DFT results

* Mg2WMoN4 [#59], (021) facet: DFT-r2SCAN specific surface energy 2.97 J/m²
* Sr2Fe4GeAs3 [#31], (121) facet: DFT-r2SCAN specific surface energy 0.84 J/m²
* BaLa8 [#147]: r²SCAN+rVV10 weighted surface energy γ̄ (Wulff shape) 0.64 J/m², dominant facet family's share of the equilibrium crystal shape (ECS) area 43 %, flatness of the equilibrium crystal habit 1.92, elongation of the equilibrium crystal shape 1, Wulff shape sphericity Ψ 0.86, formation energy of a 5 nm nanoparticle 0.224 eV per atom
* GdCuO2 [#166]: DFT-HSE06 calculated Eg (direct) 4.01 eV, mass per unit volume 6.52 g/cm^3, signed distance to the hull of all other phases (positive above) -15 meV/atom
* MnHfTe [P4/nmm]: DFT-r2SCAN (remark: the magnetic order is undecided) highest magnetic moment on any atom 3.60 μ_B, magnetization 0.48 T, unsigned degree of spin polarisation at EF 36 %
* AlSb [#186], (11-21) facet: DFT-r2SCAN (remark: may be polar) specific surface energy 0.74 J/m²
* HgCd(OH)2F2 [P21]: HSE06+D3 calculated VBM–CBM gap 2.69 eV
* W4(N2H)(N3)23 [#1]: HSE06+D3 calculated VBM–CBM gap 1.78 eV
* SnSi9 [#119]: DFT-HSE06 calculated Eg (direct) 0.79 eV, calculated band gap with SOC 0.73 eV
* Zr2Sn [#189], (10-11) facet: DFT-r2SCAN specific surface energy 1.65 J/m²
* In3Te2 [#164]: r²SCAN+rVV10 V/N 31.6 Å^3/atom
* NaAgAl2(CO3)2(OH)4 [#12]: r²SCAN+rVV10 mass per unit volume 3.19 g/cm^3, signed distance to the hull of all other phases (positive above) 9 meV/atom, energy of cohesion 5.08 eV per atom
* TiTaTc2 [Fm-3m]: DFT-r2SCAN B0 244 GPa
* MgGaAlON2 [#36]: a search for surface states (r²SCAN) calculated total extent of surface states into the band gap 0.26 eV, calculated extent of occupied surface states into the band gap 0.00 eV, calculated extent of unoccupied surface states into the band gap 0.26 eV
* IrOsSbTeS2 [#4], (100) facet: r²SCAN+rVV10 specific surface energy 1.46 J/m²
* KLa3Te4 [#194], (0001) facet: r²SCAN+rVV10 work function 1.03 eV
* CuGa2AsSe2 [#119]: DFT-r2SCAN ΔHf -0.52 eV per atom
* Cu2Zn5BeAl2Se4S6 [C222]: DFT-HSE06 calculated VBM–CBM gap 2.87 eV
* Ni5Pd3 [#166]: DFT-r2SCAN total magnetic moment per atom 0.61 Bohr magnetons per atom
* OsSbSe [#14]: r²SCAN+rVV10 calculated VBM–CBM gap 1.27 eV
* SiO(SO4) [P212121]: HSE06 with spin-orbit coupling where it matters, at 300 K density of states effective mass for electrons mde with the HSE06 hybrid functional 0.51 mₑ
* AgCuBeSiTe4 [#82], (101) facet: r²SCAN+rVV10 (remark: may be polar) specific surface energy 0.54 J/m²
* Ti3Ge2N2 [#194], point defect V_Ge^{×}, germanium chemical potential at its upper limit: DFT-r2SCAN ΔEf 0.37 eV
* Y3NiPd [#58]: DFT-r2SCAN ΔHf -0.51 eV per atom
* Sc2MoSi2 [#127]: DFT-r2SCAN total magnetic moment per atom 0.00 Bohr magnetons per atom
* U3Cu3Sn4 [#220]: DFT-r2SCAN ΔHf -0.25 eV per atom
* PdSO4 [#15]: DFT-r2SCAN V/N 14.2 Å^3/atom
* La6AgSb5 [C2/m]: DFT-r2SCAN total magnetic moment per atom 0.00 Bohr magnetons per atom
* LaCu4Ag [F-43m]: DFT-r2SCAN ΔHf -0.15 eV per atom
* Sr2MgSbO5F [#7], (101) facet: DFT-r2SCAN specific surface energy 1.24 J/m²
* YPt5Al [#123]: DFT-r2SCAN ΔHf -0.93 eV per atom
* Rh4Ga2Al3 [I4/mmm]: DFT-r2SCAN ΔHf -0.89 eV per atom